First-principles data

According to r2SCAN, K3Gd3O5NH (space group Cm) has a bulk modulus of 81 GPa.
According to r2SCAN, a (110)-oriented monoclinic AgInGeSe₂S₂ surface (space group C2, #5) (remark: may be polar) has a surface energy σ of 0.46 J/m^2.
At the r2SCAN level, Ti8Nb3SbO26 (space group P2/m) shows a calculated VBM–CBM gap of 2.64 eV.
According to r2SCAN, trigonal Ti₄Cd₂C₃ (space group P3̄m1, #164) has a bulk modulus of 141 GPa.
According to r²SCAN+rVV10, tetragonal Ti₃Pt₄Sb₄ (space group I4̄2m, #121) has a total magnetic moment per atom of 0.00 μ_B/atom.
According to r2SCAN, cubic Sn(TeO₃)₂ (space group Pa3̄, #205) has a calculated Eg^dir of 4.40 eV.
At the r2SCAN level, monoclinic PtAl₇F₂₄ (space group C2/m, #12) shows a mean atomic volume of 11.8 Å^3/atom.
At the HSE06 level, monoclinic Ba₄O(O₂)₃ (space group C2/m, #12) shows a calculated VBM–CBM gap of 3.93 eV.
According to r2SCAN, Sr3SnS4 (space group I-43m) has a calculated density of 3.91 g/cm3, a formation energy with respect to competing phases of 47 meV atom⁻¹ and a cohesive energy of the solid of 4.47 eV atom⁻¹.
According to the study of adsorption in HSE06+D4 (starting from r²SCAN's structures), a (0001)-oriented rhombohedral Li₂Mg₃Mo₅N₁₀ surface (space group R3m, #160) (remark: on one of two sides that nearly tie) has a ΔE_ads of H (HSE06-D4) of -1.79 eV, a ΔE_ads of Cl (HSE06-D4) of -0.14 eV and an E_ads(H) − E_ads(Cl) (HSE06+D4) of -1.65 eV.
According to HSE06, Th2N2Po (space group I4/mmm) has a calculated Eg^dir of 2.07 eV and a calculated fundamental gap including spin–orbit effects of 1.21 eV.
According to r²SCAN+rVV10, Sr2Ir3O8 (space group P4132) (remark: the magnetic order is undecided) has a maximum local moment m_max of 0.15 μ_B, a Js of 0.06 T, a magnitude of the spin polarisation P at the Fermi energy of 61 % and an energy change from FM to the most stable non-FM ordering of 1 meV per magnetic atom.